With r²SCAN ΔSCF on r²SCAN+rVV10 geometries, we obtain for a surface Cu atom (bonded to 9 Cu, and to Si of the adsorbate; level with the adsorbate-free surface's top heavy atom; Cu-Cu 2.49 to 2.59 Å, Cu-adsorbate Si 2.27 Å; one of 2 alike) beside intact adsorbed SiF2 on clean Cu(111) (coverage 1.14 per nm²) (remark: its lab check passed, but had no case like this) a core-level Cu 2p3/2 binding energy (from the Fermi level, calibrated to one measured line) of 933.19 eV, a core-level Cu 2p3/2 binding-energy shift (relative to the substrate's own line) of 0.38 eV, an initial-state part of the Cu 2p3/2 shift (relative to the substrate's own line) of 0.52 eV and a final-state (screening) part of the Cu 2p3/2 shift (relative to the substrate's own line) of -0.14 eV.